First-principles data

gaseous Ru(allyl)I(CO)3⁺, doublet, cation of: (allyl)tricarbonyliodoruthenium | ωB97X-D3(BJ) | maximum C–Ru–I valence angle 105 ° | smallest C-Ru-allyl angle 92 degrees | largest C-Ru-allyl angle 123 degrees | I-Ru-allyl angle 132 degrees
gaseous AsClBr2, name: dibromochloroarsine | PBE0-D3(BJ)//ωB97X-D3(BJ) (remark: not checked against measurements) | adiabatic ionization energy 9.81 eV | VEA 0.60 eV | AEA 2.01 eV | vertical detachment energy of the anion 3.83 eV
non-crystalline HfO2 with 6.7 surface OH groups per square nanometer, reaction O-[C5H13O2Si]* + Hf(OtBu)4 → O-Hf(OtBu)3* + [C5H13O2Si]OtBu* (Hf(OtBu)4 = tetrakis(tert-butoxo)hafnium) at a full inhibitor layer of trimethoxy(propyl)silane (bound by Si(nPr)(OMe)3 + H* → SiC5H13O2* + CH4O; 2.5 per nm²), less one molecule per cell,, supercell area of 1.19 nm² | r²SCAN+rVV10 (remark: an unconfirmed saddle; one patch of a glass that a learned potential made) | partial charge of the reacting Si atom at the transition state from Bader analysis 3.22 e | partial charge of the reacting Hf atom at the transition state from Bader analysis 2.71 e
amorphous In-Zn mixed oxide with a molar In-to-Zn ratio of 2:1, In atom (bonded to 5 O; to 6 O without the defect; 2.25 Å from the defect) at an O vacancy (charge 0; the missing O was bonded to 3 In; nearest metals In at 1.6 Å, In at 2.0 Å, In at 2.3 Å, In at 3.6 Å and In at 3.6 Å) | HSE06 on r²SCAN geometries (remark: such values missed their lab check, which had only other elements; a learned potential made the glass; it may ionize in a larger cell) | ¹¹⁵In quadrupole coupling C_Q (eQV_zz/h) 187 MHz
free-standing (010) slab of polar orthorhombic (Pca21) ZrO2 with 6 cation layers, unpassivated surfaces, 2×1 lateral cell, c as the polar axis | one-shot HSE06 on r²SCAN+rVV10 orbitals and geometries (remark: this method missed its lab check; the k-mesh can miss a band edge) | ionization energy (IE) from the bulk VBM to the mean vacuum level of the two faces 9.03 eV
metathesis reaction Nb(CH3)3Cl2 + AlH3 → NbH(CH3)2Cl2 + AlH2(CH3) in the gas phase | ωB97M-V//ωB97X-D3(BJ) | Eckart tunneling correction factor for the highest transition state at 100 °C 1 | Eckart tunneling correction factor for the highest transition state at 200 °C 1 | Eckart tunneling correction factor for the highest transition state at 300 °C 1 | Eckart tunneling correction factor for the highest transition state at 400 °C 1
bare NiSi(010), in the setting Pnma, whose b is the shortest axis, I atom (in I2Si; bonded to Si, and to Ni of the surface; one of 2 alike) of reacted SiI4 (split into I2Si (on Ni and Si) and 2 × I (on Ni and Si)), coverage 0.89 per nm² | PBEsol ΔSCF on r²SCAN+rVV10 geometries (remark: its lab check passed, but had no case like this; the thin slab distorts; the surface is metastable, as it has a lower form; other products may be lower) | I 3d5/2 core-level binding energy relative to E_F (calibrated against one experimental peak) 619.68 eV
reaction CCHCHCHC* → CHCHCHC* + C* on Si-terminated ZrSi2(021) (axes c < a < b) | rev-vdW-DF2 | length of the breaking C-C bond at the TS 2.18 Å | TS imaginary mode frequency with a frozen slab (absolute value) 209 cm⁻¹ | Bader charge on the adsorbate in the transition state (net) -4.11 e | ZPE correction to the forward barrier -0.06 eV
C(ads) on the Ta (110) facet, C areal density 1.6 nm⁻², minimum-energy site | rev-vdW-DF2 (remark: this method missed its lab check on pure metals) | C adsorption energy relative to gas-phase CH4 − 2 H2 (negative = exothermic) 0.07 eV
Ni adatom on a free-standing graphene sheet with a C monovacancy edged by 3 N dopants, one on each rim site | HSE06+rVV10 on r²SCAN+rVV10 geometries (remark: not checked against measurements; leaving the opening costs more) | through-plane migration barrier across the sheet from the landing site 1.48 eV
NTi2 in P42/mnm, migration of the W interstitial | r2SCAN | magnetic moment of W in the lowest-energy state 0.0 μB | ΔV_rel (ground state) 11.1 Å³ | d_min(W-N) in the lowest-energy configuration 2.05 Å
the gas-phase reaction SbH2(nPr) → SbH3 + propene | transition-state theory on ωB97M-V//PBE0-D3(BJ) (remark: not checked against measurements) | base-10 logarithm of the high-pressure limiting rate constant (in s⁻¹) at 200 °C -14.8 | base-10 logarithm of the high-pressure limiting rate constant (in s⁻¹) at 300 °C -9.8 | base-10 logarithm of the high-pressure limiting rate constant (in s⁻¹) at 400 °C -6.3